Calculated properties

Compound & Symmetry & Case & Theory & Remark & Result \\
\hline
the gas-phase dissociative ionization e⁻ + Co(CO)2(NO)(NH3) → Co(CO)2(NH3)⁺ + NO + 2 e⁻ & - & - & ωB97M-V//ωB97X-D3(BJ) & not checked against measurements; spin-contaminated & thermochemical reaction threshold ΔE(0 K) 7.37 eV \\
amorphous SiO$_{2}$ with 4.1 OH/nm² & - & bis(tert-butylimido)bis(dimethylamido)molybdenum adsorbed on a full inhibitor layer of (dimethylamino)trimethylsilane (bound by SiMe3(NMe2) + H* → SiC3H9* + C2H7N; 2.8 per nm²), 1.45 nm² of surface per supercell & HSE06-D3(BJ)//r2SCAN+rVV10 & not checked against measurements; one patch of a glass that a learned potential made; the slab has a lower form & molecular E$_{ads}$, negative for exothermic adsorption -0.73 eV \\
an isolated pair of neutral Cu and Se atoms & - & lowest electronic state found, head-on collision, by centre-of-mass energy & scalar-relativistic ωB97M-V & not checked against measurements & r$_{min}$ at 1 eV 1.670 angstrom; r$_{min}$ at 3 eV 1.595 angstrom; r$_{min}$ at 10 eV 1.439 angstrom; r$_{min}$ at 30 eV 1.240 angstrom; r$_{min}$ at 100 eV 0.997 angstrom; r$_{min}$ at 300 eV 0.795 angstrom \\
the aqueous cleavage of the Si-Si bond of SiH(SiH3)2-SiH3 (a cluster model of silicon) by OH⁻ & - & 3 further explicit waters, etchant at 1 mol/L, associative path & PBE0-D3(BJ)/SMD//B3LYP-D4 & this method missed its lab check; the change with temperature is unreliable & log10 of the pseudo-first-order Eyring rate constant per bond in s⁻¹ at 80 °C and 1 mol/L etchant 1.2 \\
Al(C2H5)2Cp adsorbed on Al-terminated γ-TiAl(110) & - & - & optB88-vdW//rev-vdW-DF2 & the same calculation in rev-vdW-DF2 missed its lab check; some starts fell apart, so it may be short-lived & formation energy (against Al(C2H5)2Cp(g)) -1.19 eV; formation energy w.r.t. Al(s) + CH$_{4}$(g) + H$_{2}$(g) 7.22 eV \\
CH$_{2}$NH$_{2}$(ads) → CHNH$_{2}$(ads) + H(ads) on Si-terminated tetragonal WSi$_{2}$(112) & - & - & RPBE//rev-vdW-DF2 & the barrier may be too low, as DFT didn't follow the whole path & activation barrier relative to the adsorbed reactant 1.23 eV \\
t-Hf$_{0.5}$Zr$_{0.5}$O$_{2}$ (110) slab in vacuum (P42/nmc, 6 cation layers) & - & indices based on a 3.6 × 3.6 × 5.2 Å unit cell, layered Hf/Zr ordering, 2 adsorbed NH$_{3}$ per face, 26 Å² surface cell & r2SCAN+rVV10 & not checked against measurements; it may have no barrier to the lower form; only metastable & deviation of the cation interplanar spacing d_1,2 from its bulk value (planes indexed from the surface, averaged over the two film surfaces) -1.5 %; deviation of the cation interplanar spacing d_2,3 from its bulk value (planes indexed from the surface, averaged over the two film surfaces) 0.6 %; deviation of the cation interplanar spacing d_3,4 from its bulk value (planes indexed from the surface, averaged over the two film surfaces) 0.0 % \\
amorphous Si$_{3}$N$_{4}$ surface with 4.3 NH$_{2}$ nm⁻² and 4.3 NH nm⁻² & - & reaction [C5H9O2]* + HfCp(NMe2)3 → NMe2* + [C5H9O2]Hf(C5H5)(NMe2)2 (HfCp(NMe2)3 = (cyclopentadienyl)tris(dimethylamido)hafnium) at a full inhibitor layer of pivalic acid (bound by tBuCOOH + NH2* → C5H9O2* + NH3; 3.4 per nm²), 1.16 nm² of surface per supercell & rev-vdW-DF2//r2SCAN+rVV10 & not checked against measurements; from a constrained structure, not a true saddle; its edge-sharing tetrahedra may be unusually reactive; one patch of a glass that a learned potential made; other bonds change too; the slab has a lower form & E$_{TS}$ relative to the separated reactants 6.10 eV; surface reaction barrier starting from the adsorbed state 6.77 eV \\
polar orthorhombic ZrO$_{2}$ (space group 29) with cation-site Sr at 6.25% and compensating O vacancies on 3.12% of the O sublattice & - & fully relaxed, one Zr$_{30}$Sr$_{2}$O$_{62}$ special quasirandom structure (SQS), single-domain, x_1 along the long axis and x_3 along P, with P referenced to fluorite & r2SCAN+rVV10 & - & clamped-ion contribution to the piezoelectric constant e33 0.55 C/m2; e33, ionic part -2.14 C/m2; clamped-ion elastic stiffness constant c33 399 GPa \\
WOCl$_{4}$ + SiH$_{2}$I$_{2}$ → WOCl$_{3}$I + SiH$_{2}$ClI ligand-exchange transition state in the gas phase & - & reaction path with spin multiplicity 1 & ωB97X-D3(BJ) & - & modulus of the imaginary frequency ω‡ 122 cm^-1; net charge of the first reactant fragment from Hirshfeld population analysis -0.05 e \\
gas-phase reaction B(OiPr)3 → B(OiPr)2 + OiPr & - & - & PBE0-D3(BJ) & not checked against measurements & reaction enthalpy for bond cleavage at 298 K 542.4 kJ/mol; reaction entropy at a temperature of 298 K and a pressure of 1 bar 213 J/(mol K) \\
the gas-phase dissociation TiCl3(SMe) → TiCl2(SMe) + Cl & - & - & CCSD(T)//ωB97X-D3(BJ) & not checked against measurements; some of this molecule's thresholds have a large triples correction & BDE at 0 K 4.20 eV \\
amorphous In-Ga oxide (In:Ga = 1:1) & - & O atom (bonded to 1 In and 2 Ga; 3.80 Å from the defect) at interstitial H (charge -1; as H on metal; nearest metals In at 1.8 Å, Ga at 2.7 Å, In at 2.8 Å, Ga at 2.9 Å and Ga at 3.1 Å) & LAK on r2SCAN geometries & such values missed their lab check; a learned potential made the glass; usually not the lowest form at this charge & ¹⁷O C_Q 6.18 MHz \\
Heusler Ni$_{2}$ZrIn & Fm-3m & structure optimized with r2SCAN & LAK + Boltzmann transport with a constant relaxation time & the same calculation in r2SCAN missed its lab check on Hall coefficients for a constant mean free path; the mean Hall coefficient's sign depends on the scattering that is assumed & ordinary low-field Hall coefficient R$_{H}$ at 295 K (negative for electrons) 0.166 ×10⁻¹⁰ m³/C \\
NiAl & Pm-3m & free-standing 0.94 nm diameter [110] nanowire, 24 atoms per repeat, as Al12Ni12 & RPBE on rescaled r2SCAN geometries & this method missed its lab check on elements' work functions & work function Φ 4.23 eV \\
reduced-density amorphous InGaZnO$_{4}$ (ρ = 4.75 g cm⁻³) & - & Zn atom (bonded to 4 O at 1.92 to 2.15 Å), quenched structure 7, no defects & LAK on r2SCAN geometries & such values missed their lab check; a learned potential made the glass & nuclear quadrupole coupling constant C_Q of ⁶⁷Zn 27.4 MHz \\
amorphous InGaO_x (In/Ga = 1/2) & - & In atom (neighbours O at 2.06, 2.10, 2.14, 2.15 and 2.16 Å; nearest metal Ga at 3.13 Å; 3.86 Å from the defect) at an O vacancy (charge +1; the missing O was bonded to 1 In and 2 Ga; nearest metals In at 2.1 Å, Ga at 2.3 Å, Ga at 2.4 Å, In at 3.1 Å and Ga at 3.5 Å) & LAK on r2SCAN geometries & not checked against measurements; a learned potential made the glass; the isotropic part lacks core polarization; this form is never the stable one in HSE06 & ¹¹⁵In hyperfine tensor average (A$_{xx}$ + A$_{yy}$ + A$_{zz}$)/3 57.1 MHz; principal ¹¹⁵In hyperfine coupling constant of least magnitude 56.3 MHz; ¹¹⁵In A-tensor principal value (middle by absolute value) 56.8 MHz; principal value of A(¹¹⁵In) with the largest magnitude 58.1 MHz \\
decomposition of surface-bound CH$_{3}$C(O)NCH to surface-bound CH$_{3}$C(O)NC and hydrogen adatom on Ru(0001) & - & - & harmonic transition-state theory on optB88-vdW//rev-vdW-DF2 & the same calculation in rev-vdW-DF2 missed its lab check on barriers & log10(k$_{1}$/s⁻¹), forward step, T = 200 °C 8.9; log10(k$_{1}$/s⁻¹), forward step, T = 300 °C 9.8; log10(k$_{1}$/s⁻¹), forward step, T = 400 °C 10.4; log10 of the reverse rate coefficient in s⁻¹ per surface site at 300 °C, for unit coverages of the reacting species 6.2 \\
CCHCHCO adsorbate on Rh(111) & - & - & optB88-vdW//rev-vdW-DF2 & the same calculation in rev-vdW-DF2 missed its lab check & formation energy relative to CH$_{4}$(g), H$_{2}$O(g) and H$_{2}$(g) 4.28 eV \\
Pca2_1 ZrO$_{2}$ (011) slab in vacuum (12 cation layers) & - & c-axis polarization, 38 Å² cell, 3 H$_{2}$O added to each surface, 1 H⁺ relocated from the positively poled to the negatively poled surface & r2SCAN+rVV10 & not checked against measurements & avg. O bond length (O CN = 3, positive polar face) 2.12 angstrom; ⟨q$_{Bader}$⟩ of O_3c at the positive polar surface -1.31 e; mean bond distance to the cation for 1-coordinate OH on the positively polarised face 2.08 angstrom; Bader charge averaged over OH species bonded to 1 cation at the surface with positive bound charge -0.69 e; average cation–OH bond length for 2-fold coordinated OH on the positive polar surface 2.18 angstrom; average net Bader charge of 2-fold cation-coordinated OH at the positive polar surface -0.71 e \\
V_O defect in amorphous In-Zn oxide, In/Zn = 1/5 & - & mean of 4 O sites, each with 2 In + 2 Zn nearest neighbours & HSE06 & a learned potential made the glass; probably too shallow; leaves out levels buried in the valence band; some of its traps are shallow in r2SCAN, and may ionise in a larger cell & filled KS defect level referenced to the conduction-band minimum, charge 0 -0.91 eV \\
single N-for-O substitution in an amorphous oxide with cation composition In:Ga:Zn = 2:1:1 & - & original O-site coordination: 1 Ga + 2 In at 1.87, 2.05 and 2.14 Å, respectively & HISS & a learned potential made the glass; not checked against measurements, and a related check on crystals missed; one site in one model & E$_{CBM}$ - E(+/−) 1.25 eV; E(+/−) - E$_{VBM}$ 1.80 eV \\
the reaction TiI4* + SiI3* → TiI3* + SiI4* on Si-terminated C54-TiSi2(111) & - & - & rev-vdW-DF2 & this method missed its lab check; close to its periodic image, so may depend on the cell's size & E$_{TS}$ − E$_{IS}$, with the reactants adsorbed separately as the initial state 0.80 eV \\
the reaction RhH* → Rh* + H* on Al/Rh-terminated RhAl(110) & - & - & optB88-vdW//rev-vdW-DF2 & this method puts whole depositions too far uphill & reaction energy relative to isolated adsorbed species, without coadsorbate interactions 0.02 eV \\
MoO$_{2}$F$_{2}$ + CH$_{3}$OH → MoO$_{2}$(CH$_{3}$O)F + HF (gas-phase protonolysis) & - & - & transition-state theory with Eckart tunneling on PW6B95-D3(BJ)//ωB97X-D3(BJ) & the same calculation in ωB97M-V missed its lab check on rates & common logarithm of the high-pressure limiting rate coefficient in cm³ molecule⁻¹ s⁻¹ at 100 °C -16.2; common logarithm of the high-pressure limiting rate coefficient in cm³ molecule⁻¹ s⁻¹ at 200 °C -15.8; common logarithm of the high-pressure limiting rate coefficient in cm³ molecule⁻¹ s⁻¹ at 300 °C -15.5; common logarithm of the high-pressure limiting rate coefficient in cm³ molecule⁻¹ s⁻¹ at 400 °C -15.3 \\
interstitial H2O (molecular or as 2 OH) in a-In-Ga-Zn-O with In:Ga:Zn = 3:2:1 & - & at a site beside a void where it rests at charge 0 as two hydroxyls, with O bonded to Ga at 1.88 Å, In at 2.24 Å, and O bonded to Ga at 1.98 Å, In at 2.19 Å, In at 2.37 Å, Fermi level at the conduction band minimum, against water vapour & HSE06 (relaxed in HSE06) & a learned potential made the glass; not checked against measurements, and a related check on crystals missed; without dispersion; one site in one model & defect formation energy, q = 0 -1.07 eV \\
N(CH$_{3}$)$_{2}$* adlayer on HfSi(210) (Si termination, b < c < a) & - & slab area 1.07 × 10⁻¹⁴ cm² per cell & RPBE//rev-vdW-DF2 & not checked against measurements & mean energy of formation per adspecies at a surface density of 0.9 nm⁻², relative to CH$_{4}$(g), NH$_{3}$(g) and H$_{2}$(g) 1.94 eV; mean energy of formation per adspecies at a surface density of 1.9 nm⁻², relative to CH$_{4}$(g), NH$_{3}$(g) and H$_{2}$(g) 1.95 eV; mean energy of formation per adspecies at a surface density of 2.8 nm⁻², relative to CH$_{4}$(g), NH$_{3}$(g) and H$_{2}$(g) 2.01 eV; mean energy of formation per adspecies at a surface density of 3.7 nm⁻², relative to CH$_{4}$(g), NH$_{3}$(g) and H$_{2}$(g) 2.04 eV; mean energy of formation per adspecies at a surface density of 4.7 nm⁻², relative to CH$_{4}$(g), NH$_{3}$(g) and H$_{2}$(g) 2.35 eV; mean energy of formation per adspecies at a surface density of 5.6 nm⁻², relative to CH$_{4}$(g), NH$_{3}$(g) and H$_{2}$(g) 2.84 eV \\
gaseous ZrCl2(NH2)⁻ & - & singlet, anion of: amidodichlorozirconium & PBE0-D3(BJ)//ωB97X-D3(BJ) & - & ΔE(singlet → triplet) excluding zero-point energy 0.10 eV \\
SnO$_{2}$ (P42/mnm) with a substitutional silicon concentration of 1.1×10²¹ cm⁻³ (4.17% of the tin positions) & - & periodically doped with neutral impurities, r2SCAN cell parameters from before doping, excluding SOC & LAK on r2SCAN geometries & not checked against measurements & scattering potential of the dopant for conduction electrons (product of cell volume and r.m.s. matrix element, wave vector change 0.65 Å⁻¹, 1.50 eV from the band edge) 53 eV Å³ \\
the aqueous equilibrium [Au(H2O)4]³⁺ + C6H5N3 ⇌ [Au(C6H5N3)(H2O)3]³⁺ + H2O & - & ligand, in any protonation state: benzotriazole & ωB97M-V/SMD//B3LYP-D4 with 12 explicit outer waters & this method missed its lab check; the method's mean absolute error on like measurements is 1.8 log units & lg K for complex formation at 25 °C 6.6; standard reaction Gibbs energy at 25 °C -37.9 kJ/mol \\
Cu-doped Σ9 (221)[1-10] symmetric tilt grain boundary of fcc Al & - & most open Al substitutional site, solute coverage 1/0.96 nm⁻² & r2SCAN & this method missed its lab check & ΔE$_{seg}$ (bulk Al substitutional reference, negative = exothermic segregation) -0.14 eV \\
first transition state in the aqueous cleavage of the Si-Si bond of Si(SiH3)2(OH)-SiH3 (a cluster model of silicon) by water & - & 6 further explicit waters, in pure water, associative path; at this point: Si-O forms and 2 H transfers & B3LYP-D4/C-PCM & - & distance between the central Si and the leaving Si 2.859 angstrom; modulus of the imaginary frequency ω$_{i}$ 610 cm^-1; forming Si–O bond distance 1.737 angstrom; angle between the forming bond and the leaving-group bond 176 ° \\